Calculated properties

r2SCAN+rVV10 on rescaled r2SCAN geometries gives hydrogen trapped by the nickel vacancy in trinickel silicide (Pm-3m, cubic) (remark: not checked against measurements) a log10 of the vacancies per host atom needed to trap half of the H (100 °C) of -7.4, a log10 of the vacancies per host atom needed to trap half of the H (400 °C) of -4.5 and a log10 of the vacancies per host atom needed to trap half of the H (800 °C) of -3.2.